First-principles data

Formula & Symmetry & Theory & Result \\
\hline
GdIrIn & No. 189 & r2SCAN & In quadrupolar coupling magnitude 72.2 MHz; In NQR frequency ν_NQR (highest line) 11.8 MHz \\
TlPbMnCl₅ & No. 15 & r2SCAN+U+rVV10 & Mn quadrupolar coupling magnitude 13.9 MHz; Mn NQR frequency ν_NQR (highest line) 3.68 MHz \\
RbPuBrCl₃ & No. 12 & r2SCAN+U & Br quadrupolar coupling magnitude 88.2 MHz; Br NQR frequency ν_NQR (highest line) 47.2 MHz \\
Sc₃CoIr₂Sn₃ & No. 189 & r2SCAN & Co quadrupolar coupling magnitude 135 MHz; Co NQR frequency ν_NQR (highest line) 28.9 MHz; main component V_zz of the EFG tensor at Sn 13.6 ×10²¹ V/m²; Sn-site field-gradient asymmetry parameter 0.33 \\
RbGdMgSe₃ & No. 63 & r2SCAN+rVV10 & Gd quadrupolar coupling magnitude 269 MHz; Gd NQR frequency ν_NQR (highest line) 139 MHz; main component V_zz of the EFG tensor at Mg -1.23 ×10²¹ V/m²; Mg-site field-gradient asymmetry parameter 0.12; Mg quadrupolar coupling magnitude 5.93 MHz; Mg NQR frequency ν_NQR (highest line) 1.77 MHz \\
TbZrSb & No. 139 & r2SCAN+rVV10 & Sb quadrupolar coupling magnitude 28.8 MHz; Sb NQR frequency ν_NQR (highest line) 8.63 MHz \\
CrPaSb₂O₈ & No. 65 & r2SCAN+U & Sb quadrupolar coupling magnitude 63.9 MHz; Sb NQR frequency ν_NQR (highest line) 17.6 MHz \\
LaMg₅Ni₂ & No. 71 & r2SCAN & Ni quadrupolar coupling magnitude 6.24 MHz; Ni NQR frequency ν_NQR (highest line) 3.28 MHz \\
La₂Pd₆Au & No. 164 & r2SCAN & Pd quadrupolar coupling magnitude 167 MHz; Pd NQR frequency ν_NQR (highest line) 44.1 MHz \\
MgGe₃Br₈ & No. 166 & r2SCAN+rVV10 & Ge quadrupolar coupling magnitude 3.56 MHz; Ge NQR frequency ν_NQR (highest line) 0.592 MHz \\
Ba₂CuCl₆ & No. 14 & r2SCAN+U+rVV10 & Cu quadrupolar coupling magnitude 82.1 MHz; Cu NQR frequency ν_NQR (highest line) 41.1 MHz \\
Ba₃Sr₃ZnIn₂ & No. 189 & r2SCAN & Sr quadrupolar coupling magnitude 46.9 MHz; Sr NQR frequency ν_NQR (highest line) 7.81 MHz; main component V_zz of the EFG tensor at Zn 4.26 ×10²¹ V/m²; Zn-site field-gradient asymmetry parameter 0.00; Zn quadrupolar coupling magnitude 12.6 MHz; Zn NQR frequency ν_NQR (highest line) 3.77 MHz \\
Zr₃Ni₂RhAl₃ & No. 189 & r2SCAN & Al quadrupolar coupling magnitude 0.621 MHz; Al NQR frequency ν_NQR (highest line) 0.165 MHz \\
La₄RuIn & No. 216 & r2SCAN & In quadrupolar coupling magnitude 131 MHz; In NQR frequency ν_NQR (highest line) 21.8 MHz \\
Ba₂AgS₂I₂ & No. 139 & r2SCAN+rVV10 & I quadrupolar coupling magnitude 17.8 MHz; I NQR frequency ν_NQR (highest line) 5.35 MHz \\
LaPdIn₅ & No. 123 & r2SCAN & Pd quadrupolar coupling magnitude 20.2 MHz; Pd NQR frequency ν_NQR (highest line) 6.07 MHz \\